With r²SCAN, we obtain for BaPr2PdO5 (space group P4/mbm, no. 127) a shear modulus G of 57.7 GPa, an elastic modulus of 151 GPa, a Poisson's coefficient ν of 0.31, a mass per unit volume of 7.28 g/cc, a B of 131 GPa and an AU of 0.27.